Computed values

r²SCAN run on Ni9Se2S4 (P321) finished: ρ_calc = 6.58 g cm⁻³, signed distance to the hull of all other phases (positive above) = 4 meV per atom, atomisation energy per atom = 4.30 eV/atom, density of states at the Fermi level = 0.43 per eV per atom
r2SCAN+rVV10 run on NbCuSiSb (P4/nmm, tetragonal) finished: ρ_calc = 7.52 g cm⁻³, signed distance to the hull of all other phases (positive above) = 192 meV per atom, atomisation energy per atom = 4.84 eV/atom, density of states at the Fermi level = 0.34 per eV per atom
r²SCAN run on Mn₄Cu₃Ga (P4/mmm, tetragonal) finished: ρ_calc = 7.44 g cm⁻³, density of states at the Fermi level = 0.289 per eV per atom
r²SCAN run on Sr2RuIO6 (P-1) finished: ρ_calc = 5.19 g cm⁻³, signed distance to the hull of all other phases (positive above) = 36 meV per atom, atomisation energy per atom = 4.67 eV/atom, density of states at the Fermi level = 0.10 per eV per atom
r²SCAN run on Y₅ThCo₃C₆ (Imm2, orthorhombic) finished: ρ_calc = 6.32 g cm⁻³, signed distance to the hull of all other phases (positive above) = 85 meV per atom, atomisation energy per atom = 6.08 eV/atom, density of states at the Fermi level = 0.46 per eV per atom
r²SCAN run on Y₂In₃N₅ (R3m, rhombohedral) finished: ρ_calc = 6.37 g cm⁻³, signed distance to the hull of all other phases (positive above) = 81 meV per atom, atomisation energy per atom = 4.70 eV/atom
r²SCAN run on DyYbHf (P-3) finished: ρ_calc = 9.52 g cm⁻³, density of states at the Fermi level = 0.95 per eV per atom
r2SCAN+U run on CoF₃ (C2/c, monoclinic) finished: ρ_calc = 4.01 g cm⁻³, signed distance to the hull of all other phases (positive above) = -130 meV per atom; vs experiment: CoF3 (R-3c): density 3.89 g/cm³ (293 K)